{"formula": "(0001) surface of β-Si3N4 with NH2 and NH coverages of 6.0 and 6.0 nm⁻²", "case": "Mo atom (in Cl4Mo; bonded to 4 Cl, and to N of the surface) of the adsorbed product of the step N-H* + MoCl5 → N-MoCl4* + HCl, areal coverage of 0.67 per square nanometer", "xc": "r²SCAN+rVV10", "remark": "the product may have lower forms", "shortest bond length Mo-Cl [Å]": 2.34, "longest bond length Mo-Cl [Å]": 2.38, "bond length Mo-N (to the surface) [Å]": 1.72, "height above the adsorbate-free surface's top heavy atom [Å]": 1.7}
{"formula": "hydroxylated w-ZnO(0001) with a bridging OH coverage of 5.6 nm⁻²", "case": "C atom (in C2H5S; bonded to 2 H, C and S) of reacted EtSH (split into C2H5S (on Zn) and H (on O)), areal coverage of 0.92 per square nanometer", "xc": "HSE06 ΔSCF on r²SCAN+rVV10 geometries", "remark": "its lab check passed, but had no case like this; the slab has an unscreened polarization field; the slab's own field lowers the top's lines by roughly 0.2 eV against the substrate's; other products may be lower", "core-level C 1s binding energy (from the vacuum level of the adsorbate-free surface, calibrated to one measured line) [eV]": 288.90}
{"formula": "Mg in place of one Rh atom in the top plane of the Rh(111) surface", "xc": "RPBE on rescaled rev-vdW-DF2 geometries", "remark": "the same calculation in rev-vdW-DF2 missed its lab check on pure metals", "substitution energy (Mg taken from solid Mg, Rh returned to solid Rh) [eV]": -1.24, "segregation energy (from the like site 4.3 Å deep, negative if this site is favored) [eV]": -0.65}
{"formula": "surface reaction Al(C2H5)Br_ads → AlBr_ads + C2H5_ads on Al3Ta(110), Al termination", "xc": "harmonic transition-state theory on RPBE//rev-vdW-DF2", "remark": "the surface itself rearranges; the saddle has no imaginary mode on a rigid slab", "log10 of the backward rate constant in s⁻¹ (300 °C, per site at unit coverages)": 10.5}
{"formula": "wurtzite aluminum nitride", "case": "substitutional carbon impurity at the nitrogen site, charge +2, spin 1/2, about Cs symmetry, nucleus: Al with 4 N at 1.86 to 2.01 Å, 3.02 Å from the atom with the most spin, mean of 2 alike", "xc": "DD-PBE0 on HSE06 geometries", "remark": "this charge is never the stable one; the ground state is unsure; the isotropic part lacks core polarization", "isotropic ²⁷Al hyperfine coupling a [MHz]": 23.8, "axial ²⁷Al hyperfine coupling b (A∥ = a + 2b) [MHz]": 3.19}
{"formula": "InGaZnO4 with an amorphous structure", "case": "O atom (bonded to 2 Ga and 1 Zn; 3.03 Å from the defect) at an O vacancy (charge 0; the missing O was bonded to 1 Ga and 2 Zn; nearest metals Zn at 1.6 Å, Ga at 1.7 Å, Zn at 1.8 Å, Zn at 2.7 Å and Zn at 3.3 Å)", "xc": "r2SCAN", "remark": "not checked against measurements; a learned potential made the glass; with the core hole its sign may differ", "initial-state O 1s binding-energy shift (relative to its element's mean in the defect-free film) [eV]": 0.02, "initial-state O 1s binding-energy shift (relative to the same atom without the defect) [eV]": 0.13}
{"formula": "aqueous-phase scission of the niobium–oxygen bond in NbO(OH)2-ONbO(OH)2 (a molecular model for Nb2O5) by the HF2⁻ ion", "case": "pathway with the entering group first bound to the metal, at 1 M etchant with 3 more explicit waters", "xc": "ωB97M-V/C-PCM//B3LYP-D4", "remark": "this method missed its lab check; the change with temperature is unreliable; the metal has fewer neighbors than in many solids, so may react far more easily than its film; the metal may hold too few waters; ωB97M-V's barriers on metals are below measured ones; forms with a further bridge, which can be much lower, were left out", "log10 of the Eyring rate per bond in s⁻¹ (80 °C, 1 mol/L of etchant)": 3.0}
{"formula": "NH2* → NH* + H* on Ir(111)", "xc": "RPBE//rev-vdW-DF2", "activation barrier from the adsorbed reactant [eV]": 1.13}
{"formula": "polar Pca2₁ phase of Hf0.5Zr0.5O2 with 3.12 cat.% Ca and compensating vacancies on 1.56% of O sites", "case": "(111) thin film under -1% biaxial strain, one quasirandom Zr16Hf15CaO63 supercell", "xc": "r2SCAN", "remark": "not checked against measurements", "mean static permittivity (at fixed strain)": 23.1, "static permittivity normal to the film (at fixed strain)": 24.2, "mean optical permittivity": 4.82, "static permittivity along the long axis a (at fixed strain)": 20.0, "static permittivity along b (at fixed strain)": 24.4, "static permittivity along the polar axis c (at fixed strain)": 25.0}
{"formula": "monoclinic Hf0.5Zr0.5O2, space group P21/c, doped with iron (12.5% of cation sites) and containing 3.12% compensating oxygen vacancies", "case": "unstressed, disorder represented by a single Hf14Zr14Fe4O62 quasirandom cell", "xc": "HSE06 on r²SCAN+rVV10 geometries", "remark": "not checked against measurements", "energy relative to the polar Pca21 phase [meV per formula unit]": -63.3}
{"formula": "gas-phase reaction Cr(CO)5(NH3) → Cr(CO)5 + NH3", "xc": "a collision-limit estimate on CCSD(T)//PBE0-D3(BJ)", "remark": "not checked against measurements; the program warned about an electronic state", "log10 of an upper bound on the high-pressure rate constant in s⁻¹ (200 °C)": 3.9, "log10 of an upper bound on the high-pressure rate constant in s⁻¹ (300 °C)": 6.3, "log10 of an upper bound on the high-pressure rate constant in s⁻¹ (400 °C)": 8.0}
{"formula": "bcc Ta(110) / C11b MoSi2(110) junction", "case": "sequence from the lowest layer up, 7:3 near-coincidence of surface cells, strains within 1.6%, 6° rotation between one crystal's close-packed rows and the next's", "xc": "r2SCAN", "remark": "this method missed its lab check; an idealized interface", "work of adhesion (between the lower Ta and the upper MoSi2) [J/m²]": 4.42}